Q: What does DD-r2SCANH give for LaPbO2Br (I4mm)?
A: The theoretical band gap is 4.79 eV.

Q: What does r2SCAN give for MgHfPd₂ (Fm-3m, No. 225)?
A: The lattice constant a is 6.477 Å, the density is 10.16 g/cm³, the mean distance to the nearest neighbour is 2.804 Å, the shortest distance from Mg to its first shell of neighbours is 2.804 Å and the longest distance from Mg to its first shell of neighbours is 2.804 Å.

Q: What does GFN1-xTB (tight binding) give for 3R-MoSe2 (R3m) (-1.2% biaxial strain in the (0001) plane) (remark: doubtful: it relaxed to a cell whose proportions differ from the given one's by over 8%)?
A: The energy relative to the unstrained cell is 2.812 meV/atom and the mean in-plane stress, positive in tension is -1.923 GPa.

Task: estimate the r2SCAN result for KMg4Sb3 (P4/mmm).
Answer: mean electron mass 0.40 electron masses

Task: estimate the PBEsol result for Ti₂Au (I4/mcm, No. 140).
Answer: Drude plasma energy (mean over directions) 3.047 eV, Drude plasma energy (in the basal plane) 2.792 eV, Drude plasma energy (along c) 3.502 eV, resistivity times mean free path, ρλ (mean over directions) 11.81 10⁻¹⁶ Ω m², resistivity times mean free path, ρλ (in the basal plane) 14.47 10⁻¹⁶ Ω m² and resistivity times mean free path, ρλ (along c) 8.631 10⁻¹⁶ Ω m²

Task: estimate the HSE06 result for Hf₂GePtS₈ (C2/m, No. 12) (lattice fixed to that of Hf₂SnPtS₈).
Answer: theoretical band gap 1.20 eV

Task: estimate the MACE-MPA-0 (machine-learned potential) result for Ag₆BiSb (Pmm2, No. 25).
Answer: bulk modulus 67 GPa

Task: estimate the r2SCAN result for Ta₂Se₃ (P2₁/m, No. 11).
Answer: shortest distance from Ta to its first shell of neighbours 2.514 Å and longest distance from Ta to its first shell of neighbours 3.073 Å

Q: What does PBEsol give for LaYCo (Immm, No. 71) (remark: without LO-TO splitting)?
A: The top optical phonon is 187 cm⁻¹.

Q: What does LDA give for TiZrSnS2Se4 (Cm)?
A: The volume is 22.2 Å³ per atom.

Q: What does HSE06 give for B₄PAsSb₂ (Pmm2, No. 25) (at 4 GPa)?
A: The theoretical smallest direct gap is 0.844 eV.

Q: What does SevenNet-0 (machine-learned potential) give for Mn₅Si (R32, No. 155)?
A: The lowest optical phonon at the zone centre (negative if imaginary) is -95.55 cm⁻¹.

Task: estimate the r2SCAN-L result for ScAgIn₂ (Fm-3m, No. 225).
Answer: volume 21.5 Å³ per atom

Q: What does PBEsol give for Ru₂N (Pnnm, No. 58) (lattice fixed to that of Ru₂C)?
A: The density of states within about 0.4 eV of the Fermi level is 0.840 states/eV per atom and the highest zone-centre vibration of the computed cell is 639.6 cm⁻¹.

Task: estimate the HSE06+BSE result for ordered Mg₀.₅Zn₀.₅Se (P-4m2, No. 115) (at 3 GPa).
Answer: refractive index at 589 nm with excitons 2.622

Task: estimate the r2SCAN result for KInMo₂O₈ (P-3m1, No. 164) (remark: without LO-TO splitting).
Answer: top optical phonon 984 cm⁻¹